Crystal & Symmetry & Case & Theory & Remark & Result \\
\hline
beta-indium monoselenide & - & neutral In vacancy defect (VIn), supercell of 32 atoms & r2SCAN+D3(BJ) & - & mean outward NN displacement Δr around the defect -0.736 Å; maximum host-atom displacement Δr_max 1.345 Å \\
Ba4Te3SeS4 & Cm & - & r2SCAN+D3(BJ) & - & mean nearest-neighbour (NN) separation for selenium 2.262 Å; mean nearest-neighbour (NN) separation for tellurium 2.509 Å \\
rhombohedral Pd₂Cr₂C & No. 166 & - & hybrid DFT (HSE06) & - & calculated energy band gap 0.00 eV \\
orthorhombic AlY₂ & No. 62 & (010) facet, 7.6 Å thick layer & PET-OMat-S (machine-learned potential) & - & surface energy γ 1.00 J/m^2 \\
rhombohedral Ga₅N₄P & No. 160 & neutral Ga vacancy defect (VGa) (site 2 of 5), 30-atom supercell, elemental reference states & r2SCAN+D4+SOC & - & E_form 6.37 eV \\
tetragonal La₄Ba₂Sb₃O₂ & No. 139 & - & TM & - & DOS near E_F (about ±0.4 eV) 0.472 states/eV per atom \\
orthorhombic Ga₂IrZr & No. 63 & (001) facet, 12.8 Å thick layer & HSE12s & - & calculated energy band gap 0.00 eV \\
cubic Sn₆SiO₈ & No. 216 & Se replacing Sn (SeSn), 8.33% Se substitution & hybrid DFT (HSE06) & doubtful: the cell's symmetry or starting geometry may have kept it from a lower structure & calculated widest gap in the density of states around E_F 1.881 eV; calculated occupied-unoccupied gap 1.881 eV \\